DFT results

1. amorphous InGaZnO₄ with a low mass density of 5.24 g cm⁻³, O atom (bonded to 1 In, 2 Ga and 1 Zn; 3.48 Å from the defect) at interstitial H (charge -1; as a hydroxyl; nearest metals Zn at 2.4 Å, Zn at 2.4 Å, Ga at 2.6 Å, In at 2.9 Å and In at 3.5 Å): DFT-r2SCAN (remark: such values missed their lab check; a learned potential made the glass; it may ionize in a larger cell; metals trap two of the electrons, and in HSE06 such forms are almost never as stable as charge +1) quadrupole coupling C_Q of ¹⁷O -3.57 MHz, field-gradient asymmetry η 0.52